DFT results

Co4GeSi3 [R3], substitutional Ru impurity at the Co site (next to 6 Co, 1 Ge and 6 Si), 1 in every 16 substituted by GGA-PBEsol => lattice parameter a 6.285 Å, cell length c 7.757 Å, average distance from the dopant site to its 13 nearest neighbors 2.589 Å, relative change in volume per atom 1.533 %
SnSiC2 [P3m1] by GGA-PBE => lattice parameter a 3.347 Å, cell length c 22.05 Å